r2SCAN+U predicts that FeWO3F2 (No. 63) has a largest sphere-integrated spin magnetic moment of 3.40 Bohr magnetons and an energy of the most stable non-altermagnetic spin configuration with respect to the most stable altermagnetic one of -1.7 meV per magnetic atom.
r²SCAN gives AcNpO4(OH)2 (No. 2) an enthalpy of formation of -2.5 eV atom⁻¹.
r2SCAN+rVV10 predicts that La5SnBi2 (Pbam) has an enthalpy of formation of -0.9 eV atom⁻¹.
r²SCAN gives K2TlAsF6 (P1) an electron band mass of 1.10 m₀.
r2SCAN+U gives Ti2VO5(OH) (No. 14) a mh* along b of 9.7 m₀, a mh* (12° from c) of 10 m₀ and a hole eff. mass (12° from bc-plane normal) of 26 m₀.
r²SCAN predicts that Sr4AuZn3 (Pmm2) has a shear modulus of elasticity of 10.6 GPa, an elastic modulus (E) of 28.3 GPa, a Poisson's ratio of 0.34, a theoretical density of 5.00 g/cc, a bulk modulus B of 29.0 GPa and a universal anisotropy index A^U of 0.51.
r²SCAN gives Sc2WMoC3 (No. 8) a D(EF) of 0.29 per eV per atom.
r2SCAN+U gives CaVF4 (No. 109) an elastic stiffness constant C11 of 170 GPa, an elastic stiffness constant C12 of 8.6 GPa, an elastic stiffness constant C13 of 68.9 GPa, an elastic stiffness constant C33 of 154 GPa, an elastic stiffness constant C44 of 26.6 GPa and an elastic stiffness constant C66 of 4.3 GPa.
r²SCAN gives SrY2InO (P4/mmm) a R(450 nm) of 45 %, a R(550 nm) of 56 %, a R(633 nm) of 58 % and a R(650 nm) of 58 %.
r²SCAN predicts that Ni2Rh (No. 11) has an average Ni Bader charge of 0.12 e and an average Rh Bader charge of -0.23 e.
r2SCAN+rVV10 gives K6VP4 (No. 186) an average atomic basin volume of potassium from Bader analysis of 23.4 Å³, an average atomic basin volume of vanadium from Bader analysis of 11.4 Å³ and an average atomic basin volume of phosphorus from Bader analysis of 44.0 Å³.
r2SCAN+U gives Ba2FeTeO6 (No. 12) an E_hull of 37 meV per atom, a theoretical density of 6.42 g/cc and a DFT+SOC formation energy of -2.253 eV atom⁻¹.
r²SCAN gives Y2ZnPtO6 (No. 14) a K0 of 186 GPa.
r2SCAN+rVV10 gives C3H9IN6O (P-1) a NN H–O separation of 0.97 Å, a NN H–N separation of 1.01 Å, a NN C–N separation of 1.32 Å and a NN H–I separation of 2.65 Å.
HSE06 gives Cs3Bi2 (No. 15) a calculated energy gap of 0.1 eV.
r²SCAN gives EuZn2Si2 (No. 139) a R(450 nm) of 49 %, a R(550 nm) of 51 %, a R(633 nm) of 51 % and a R(650 nm) of 50 %.
r2SCAN+U gives sodium manganese orthosilicate (No. 7) an electron mass parallel to the b-axis of 0.45 m₀ and an effective mass of electrons in the plane perpendicular to that direction of 0.47 m₀.
r2SCAN+rVV10 gives Sr2TlN (No. 63) a CIELAB lightness L* of 66, an a* of 8, a b* (CIELAB color) of -4 and a metric chroma C*ab of 8.
r2SCAN+U+rVV10 predicts that NaTiSnCl6 (C2/c) has a modulus of the titanium nuclear quadrupole coupling e²Qq/h of 52.6 MHz, a frequency of the uppermost Ti NQR line of 11.3 MHz, an electric field gradient (EFG) Vzz at tin nuclei of -1.76 ×10²¹ V/m² and an EFG asymmetry (Sn) of 0.20.
r²SCAN gives GdRh4B4 (P42/nmc) (remark: metallic, and in good metals electrons carry most of the heat) a Pugh's ductility index (B/G) of 2.37, a vl of 6.25 km s⁻¹, a shear sound velocity of 3.25 km s⁻¹, a vm of 3.63 km s⁻¹, a Debye temperature of 477 K and a κ_min of 1.4 W m⁻¹ K⁻¹.
r²SCAN predicts that La2Au2Si3 (Cmcm) has a D(EF) of 0.24 per eV per atom.
r²SCAN predicts that Hf2Ta3Ir (P63/mmc) has a D(EF) of 0.54 per eV per atom.
r²SCAN gives Nb2W3Mo (No. 74) an average volume per atom of 16 A^3/atom.
r2SCAN+rVV10 gives LaBiSe (P4/nmm) a ratio of absorption cross-section to particle volume for a small sphere suspended in water at wavelengths of 400 to 700 nm of 23 μm²/μm³ and a ratio of absorption cross-section to particle volume for a small sphere suspended in water at wavelengths of 700 to 1350 nm of 5.7 μm²/μm³.
r2SCAN+U gives K2Co3ScF12 (C2/m) an enthalpy of formation of -2.9 eV atom⁻¹.
r²SCAN predicts that WMnP2 (No. 194) has a largest sphere-integrated spin magnetic moment of 2.72 Bohr magnetons, an average spin splitting within 1 eV below the valence band maximum of 0.048 eV, an average spin splitting within 1 eV above the conduction band minimum of 0.043 eV, a highest degree of spin polarisation of an electric current of 0.0 % and an energy of the most stable non-altermagnetic spin configuration with respect to the most stable altermagnetic one of 17 meV per magnetic atom.
r2SCAN shifted to the HSE06 gap gives LiSr3TcO6 (No. 167) a real part of the refractive index at 589 nm with the electric field perpendicular to c of 1.73 and a nc(589 nm) of 0.18.
r2SCAN+rVV10 gives AgTe2Se (No. 139) a NN Ag–Te separation of 2.89 Å and a NN Te–Se separation of 2.89 Å.
r²SCAN predicts that Y2Ir12P7 (P-3) has a R(450 nm) of 48 %, a R(550 nm) of 45 %, a R(633 nm) of 44 % and a R(650 nm) of 44 %.
r²SCAN gives KVP2S7 (No. 5) an electric field gradient (EFG) Vzz at potassium nuclei of 1.04 ×10²¹ V/m², an EFG asymmetry (K) of 0.79, a modulus of the potassium nuclear quadrupole coupling e²Qq/h of 1.52 MHz, a frequency of the uppermost K NQR line of 0.836 MHz, an electric field gradient (EFG) Vzz at vanadium nuclei of -7.77 ×10²¹ V/m² and an EFG asymmetry (V) of 0.20.
r2SCAN+rVV10 predicts that Ce4MnBr5 (C2/m) has an average Ce Bader charge of 1.33 e, an average Mn Bader charge of -1.58 e and an average Br Bader charge of -0.75 e.
r²SCAN predicts that HfTe (No. 187) has a ratio of absorption cross-section to particle volume for a small sphere suspended in water at wavelengths of 400 to 700 nm of 12 μm²/μm³ and a ratio of absorption cross-section to particle volume for a small sphere suspended in water at wavelengths of 700 to 1350 nm of 3.8 μm²/μm³.